Computed values

Te-doped t-HfO₂ (P42/nmc, 3.12% Te on cation sites), stress-free, one quasi-random Hf31TeO64 cell; LDA (remark: not checked against measurements); calculated band gap (counting any defect levels): 3.64 eV
InGaZnO₄ in the amorphous state, O atom (bonded to 2 In, 1 Ga and 1 Zn; 2.98 Å from the defect) at an O vacancy (charge 0; the missing O was bonded to 2 Ga and 1 Zn; nearest metals Ga at 1.6 Å, Zn at 1.6 Å, Ga at 1.7 Å, Zn at 3.1 Å and In at 3.3 Å); HSE06 on r2SCAN geometries (remark: such values missed their lab check; a learned potential made the glass); quadrupole coupling C_Q of ¹⁷O: 2.19 MHz
isolated neutral C–Cs atom pair, lowest electronic state found, head-on collision, by centre-of-mass energy; scalar-relativistic r2SCAN (remark: not checked against measurements); distance of closest approach (at 1000 eV): 0.4405 Å; distance of closest approach (at 3000 eV): 0.2785 Å
the reaction SiClOH* → OH* + SiCl* on Si-terminated tetragonal WSi2(112); harmonic transition-state theory on RPBE//rev-vdW-DF2; log10 of the forward rate constant in s⁻¹ (200 °C): 7.9; log10 of the forward rate constant in s⁻¹ (300 °C): 8.7; log10 of the forward rate constant in s⁻¹ (400 °C): 9.3
bare Pt(111) versus amorphous HfO2 with 6.7 OH per nm², initial uptake of tetrakis(dimethylamido)hafnium after the inhibitor (dimethylamino)trimethylsilane (100 Pa; a layer with a one-molecule gap in each cell wherever it stays), precursor at 10 Pa; transition-state theory on rev-vdW-DF2//r2SCAN+rVV10 (no better than guessing on published processes) (remark: this method missed its lab check on sticking probabilities; first steps on ideal surfaces, not a film's selectivity; one patch of a glass that a learned potential made; this approach missed its lab check on selectivity; uptake on HfO2 is rough; uptake on Pt(111) may be too high); log10 of the uptake rate on Pt(111) over that on HfO2 (150 °C): 3.1; log10 of the uptake rate on Pt(111) over that on HfO2 (250 °C): 4.3
Si(110):H, neutral Te atom on Si's site, 1.25 nm² cell; RPBE//r2SCAN+rVV10 (remark: r2SCAN+rVV10 missed its lab check; includes a rearrangement of the surface); segregation energy from the sixth atomic layer to the second atomic layer (negative if favourable): -0.30 eV
β-Si₃N₄ in P6₃/m, substitutional platinum on the silicon site (Pt_Si), in the growth that favours it most, with chemical potentials relative to the elements of -0.35 eV for Pt and -1.6 eV for Si; r2SCAN with HSE06 band edges (remark: not checked against measurements); formation energy with Fermi level at valence band top (charge +2): 6.34 eV; formation energy with Fermi level at valence band top (charge +1): 6.55 eV; formation energy with Fermi level at valence band top (charge 0): 7.72 eV; formation energy with Fermi level at valence band top (charge -1): 10.00 eV; formation energy with Fermi level at valence band top (charge -2): 13.40 eV; formation energy with Fermi level in mid gap: 7.12 eV
formation of Rh(CH₂CHCH₂)₂* and CH₂CHCH₂* from Rh(CH₂CHCH₂)₃* on rhodium (111) precovered with NH at an areal density of 3.8 × 10¹⁴ cm⁻², 1.57 nm² cell; RPBE//rev-vdW-DF2 (remark: only an estimate, as no saddle converged; the reactant is unbound in this method, so this means little); activation barrier from the adsorbed reactant: 0.59 eV